DFT results

According to BEEF-vdW, neutral Tl on the I site (TlI) (next to 1 Fr and 5 Tl) in FrTl<sub>3</sub>I<sub>4</sub> (space group Cmmm) (32-atom cell) (remark: doubtful: differences from other cells or methods may come from unequal k-meshes, smearings or other settings) has a largest local spin magnetic moment μ<sub>spin</sub> of 0.261 μB.